DFT results

PBEsol+DMFT predicts that Ba₂Fe₃CuGa₁₀ (space group No. 8) has a largest lasting moment of a d shell in the paramagnet of 0.941 μB, a largest instantaneous moment of a d shell of 1.916 μB and a mass enhancement of the quasiparticles of 1.742.

MS-PBEl gives a (010) surface slab of SrLa₅Ag₆ (about 8 Å thick ({110} on the underlying cubic axes), with Mg for the outermost Ag) (remark: doubtful) a density of states within about 0.2 eV of the Fermi level of 1.194 states/eV per atom.

r2SCAN gives SrRuCoO₆ (space group No. 149) a largest spin moment on one atom of 1.147 μB.

N12 predicts that Rh₅CoAl₄(110) surface (space group No. 123) (6.3 Å film) has a magnetic moment of 0.29 μB/atom.